uncovered W(100) substrate, one impact of a neutral 25 eV He atom, target at 0 K, bombarded at normal incidence, line of incidence 1.87 Å from W in the surface plane and 0.60 Å from W 1.5 Å beneath it, depth zero at the highest host atom, negative on the vacuum side | r2SCAN molecular dynamics (remark: one trajectory, not a mean) | gain in potential energy (at 71.9 fs) 1.66 eV
SiMe3Cl adsorbed on hydroxylated wurtzite ZnO(10-10), with 3.0 terminal OH, 3.0 bridging OH and 3.0 H2O per nm², undissociated, 0.75 molecules/nm² | r2SCAN+rVV10 (remark: not checked against measurements; at best metastable, as a reacted form is lower in r2SCAN+rVV10) | adsorption energy (negative if bound) -0.55 eV
Ni3Sn [Pmmn, orthorhombic], r2SCAN-relaxed structure, a < c < b | LAK | mean Fermi velocity 4.24 ×10⁵ m/s
added Al atom in a-Ta2N, initially placed in the largest voids and relaxed, averaged over sites | PBEsol on r2SCAN geometries (remark: the same calculation in r2SCAN missed its lab check; a learned potential made the glass; a lower path may be missing; other atoms move most in some hops; the glass settled further at some sites; single hops understate the barrier to diffusion) | barrier of the easiest single hop 1.98 eV | solution energy at the easiest hop's saddle (against bulk Al) 1.88 eV